At the r²SCAN level, Fe2Pt3Zn (space group P4/mmm) shows a magnetic moment of 1.22 μB/atom.
At the r²SCAN level, Mn3Pd4Ag (space group Pmmm) shows a magnetic moment of 0.58 μB/atom.